Calculated properties

Q: What does r2SCAN give for Y4PtAl3 intermetallic in Pmm2 (-1.5% isotropic strain within the (010) plane)?
A: The volume per atom is 24 Å³ per atom.

Q: What does PBEsol give for Hf4InGaN2 in P-6m2?
A: The volume per atom is 16 Å³ per atom.

Q: What does HSE06 give for Sc4As2Se3 in C2/m (uniaxial strain ε = +3% along [010])?
A: The volume per atom is 24 Å³ per atom.

Task: estimate the PBEsol result for V2NbTaPbO11 in R3m (+2% isotropic strain within the (0001) plane).
Answer: volume per atom 15 Å³ per atom